Crystal	Symmetry	System	Functional	Result
Hf2Zr2O	P4/mmm	-	MACE-MPA-0 (machine-learned potential)	lowest zone-centre optic mode frequency (negative when imaginary) 65.37 cm-1
MgSc2Hf	P4/mmm	-	LDA	lowest zone-centre optic mode frequency (negative when imaginary) 131.2 cm-1
Ga2AlBP4	P3m1	biaxially strained by +3% in the (10-10) plane, cell otherwise fixed	GFN1-xTB (tight binding)	energy difference ΔE with respect to the unstrained lattice 20.45 meV per atom; average in-plane stress (σ_xx + σ_yy)/2 (tensile > 0) 5.158 GPa
β-TeO3	-	-4.5% isotropic strain within the (11-20) plane	GW (G0W0 from HSE06)	computed min. direct gap 4.529 eV